We ran LDA on the (210) surface of InSb2Te in P4/mmm and found that its surface formation energy is 0.5 J m⁻².